Computed values

* a-InGaZnO₄ at a low density of 4.75 g/cm³, In atom (bonded to 5 O; 2.89 Å from the defect) at interstitial H (charge -1; as H on metal; nearest metals Zn at 1.7 Å, In at 2.1 Å, Zn at 2.9 Å, In at 2.9 Å and Ga at 3.3 Å): DFT (r2SCAN) (remark: such values missed their lab check, which had only other elements; a learned potential made the glass; usually not the lowest form at this charge) C_Q(¹¹⁵In) -277 MHz, asymmetry parameter η of the electric field gradient tensor 0.28
* surface reaction Al(CH₂CHCH₂)Cl_ads → Al(CH₂CHCH₂)_ads + Cl_ads on CoAl(110), Al/Co termination: r2SCAN+rVV10//rev-vdW-DF2 (remark: the same calculation in rev-vdW-DF2 missed its lab check; the slab's lower magnetic state isn't used) reaction barrier measured from the adsorbed reactant 0.38 eV
* amorphous Si3N4 with 4.3 NH2 and 4.3 NH per nm², reaction N-H* + Ti(NMe2)4 → N-Ti(NMe2)3* + HNMe2 (Ti(NMe2)4 = tetrakis(dimethylamido)titanium) at a full inhibitor layer of acetylacetone (enol) (bound by Hacac + NH2* → C5H7O2* + NH3; 3.4 per nm²), 1.16 nm² cell, gas at 10 Pa: transition-state theory on r2SCAN+rVV10 (remark: not checked against measurements; from a constrained structure, not a true saddle; its edge-sharing tetrahedra may be unusually reactive; one patch of a glass that a learned potential made; the slab has a lower form; with estimated vibrations) log10 of the forward prefactor in s⁻¹ at 250 °C, with the adsorbed state as the initial state 10.9, decadic logarithm of the rate coefficient in s⁻¹ for reaction out of the adsorbed state at 250 °C -55.3
* a free-standing (010) film of 6 cation layers cut from monoclinic (P21/c) HfO2, 1×2 cell, bare: HSE06 on r2SCAN+rVV10 geometries (remark: not checked against measurements; the k-mesh can miss a band edge) energy from the valence band maximum to the vacuum level (average of both surfaces) 9.12 eV, E_ea averaged over the two sides 3.59 eV, calculated VBM–CBM gap (counting any surface states) 5.54 eV
* parallel bilayer of MoSi2N4 sliding from AbBcBbA BcCaCcB to AbBcBbA CaAbAaC stacking, stacking listed bottom to top, anions in uppercase: rev-vdW-DF2 (remark: not checked against measurements; sensitive to the choice of valence shells) shear domain wall energy (Frenkel-Kontorova model) 1.514 eV/nm, tensile DW energy (FK model) 2.537 eV/nm, FK-model width of a tensile domain boundary 12.32 nm
* gaseous Al(CH2Ph)Cl2, name: (benzyl)dichloroaluminium: ωB97M-V//ωB97X-D3(BJ) Al 3p character of the excess-electron orbital in the relaxed anion 36 %, Al 3s character of the excess-electron orbital in the relaxed anion 30 %, Cl 3p character of the excess-electron orbital in the relaxed anion 13 %, C 2p character of the excess-electron orbital in the relaxed anion 9 %, added-electron orbital character not attributable to occupied free-atom shells (geometry-optimized anion) 10 %, rms radius of the anion orbital holding the extra electron after geometry relaxation 2.1 angstrom
* clean (111)-oriented platinum surface, one impact of a neutral 6.8 eV Xe atom, snapshot at maximum force on the projectile, 30° off normal, 0 K slab, initial line of flight 1.75 and 1.50 Å from two outermost-layer Pt atoms: r2SCAN+rVV10 on r2SCAN geometries (remark: not checked against measurements; one trajectory, not a mean) E_pot − E_pot(slab at rest, projectile at ∞) 2.23 eV
* free-standing rutile (P42/mnm) SnO₂(101) slab with 6 cation layers, before adsorption: one-shot HSE06 on r2SCAN+rVV10 orbitals and geometries (remark: not checked against measurements; the k-mesh can miss a band edge) energy from the valence band maximum to the vacuum level (average of both surfaces) 8.39 eV
* Sn on Ti's site in amorphous TiSi, mean over sites: DFT (r2SCAN) (remark: not checked against measurements; a learned potential made the glass; some hops differ from the host atom's; sites were chosen for an easy hop of the host's atom) binding energy to a neighboring Ti vacancy (positive = attractive) 0.04 eV
* anatase-phase TiO₂ in which 2 In and 2 Sb replace Ti atoms in a cell of 8 formula units, most favorable arrangement found, P2221 symmetry, no external stress, a ≤ b in the ideal anatase frame: DFT-PBEsol (remark: not checked against measurements) a-axis lattice constant 3.872 angstrom, lattice constant b 3.872 angstrom, c 10.125 angstrom, volume per f.u. 37.95 Å3, largest absolute difference between a cell angle and 90° 0.1 °
* nickel monosilicide (Pnma), MnP-type phase, cell edges b < a < c, stretched along [101] with zero transverse and shear stresses: DFT (r2SCAN) separation of the neighboring nickel atoms pulled apart most under tensile loading to 0% strain 2.644 angstrom, separation of the neighboring nickel atoms pulled apart most under tensile loading to 1% strain 2.664 angstrom, separation of the neighboring nickel atoms pulled apart most under tensile loading to 2.5% strain 2.695 angstrom, separation of the neighboring nickel atoms pulled apart most under tensile loading to 3.1% strain 2.711 angstrom, separation of the neighboring nickel atoms pulled apart most under tensile loading to 3.8% strain 2.728 angstrom
* CF adsorbate on a clean CoSi₂(111) substrate ending in a Si/Co/Si trilayer, molecularly adsorbed at 0.91 per nm²: r2SCAN+rVV10 (remark: at best metastable, as a reacted form is lower in r2SCAN+rVV10; a bond of the surface opens) closest bonding distance of adsorbate C to surface Si 1.99 angstrom, largest change in C-F bond length on adsorption 0.119 angstrom